First-principles data

[G0W0@ωB97X-D3(BJ)//ωB97X-D3(BJ)] gaseous Mo(NMe2), name: (dimethylamido)molybdenum (remark: not checked against measurements): negative of the energy of occupied level 7 relative to vacuum, counted from the highest, degenerate levels grouped = 11.3 eV, negative of the energy of occupied level 8 relative to vacuum, counted from the highest, degenerate levels grouped = 12.8 eV, negative of the energy of occupied level 9 relative to vacuum, counted from the highest, degenerate levels grouped = 13.5 eV, negative of the energy of occupied level 10 relative to vacuum, counted from the highest, degenerate levels grouped = 14.8 eV, negative of the energy of occupied level 11 relative to vacuum, counted from the highest, degenerate levels grouped = 15.1 eV, negative of the energy of occupied level 12 relative to vacuum, counted from the highest, degenerate levels grouped = 15.4 eV
[r²SCAN on r²SCAN+rVV10 geometries] bare (111) surface of cubic bixbyite In2O3, Si atom (bonded to 2 N and 2 C) of intact adsorbed SiMe2(NMe2)2, adsorbate coverage of 0.56 per nm²: net Bader charge of the silicon atom in the ground state = 2.89 e, final-state partial charge on Si from Bader analysis, including the charge of the core hole = 2.23 e, screening electrons gained by the adsorbate with the core hole (Bader count, which overstates charge transfer) = 0.19
[ωB97M-V//ωB97X-D3(BJ)] reaction of PtF6 with HI to form PtF5I and HF in the gas phase (remark: this method missed its lab check on activation energies; one step's saddle wasn't found in DFT; strong spin-orbit coupling is left out): enthalpy of the activated complex at 298 K relative to the separated-reactant asymptote (triplet route, elementary step 2 of 2) = -200.9 kJ/mol
[r²SCAN+rVV10 on rescaled r²SCAN geometries] hafnium(III) nitride (#225), bound Br–vacancy pair, with the vacancy on the N site,, Br coordinated by 6 Hf and 12 N (remark: not checked against measurements; the small cell strains the interstitial, raising its energy): interstitial Br–vacancy binding energy without zero-point correction (positive = attractive) = 5.82 eV, energy released when the vacancy captures an interstitial Br atom (positive if exothermic, with r²SCAN zero-point correction) = 5.82 eV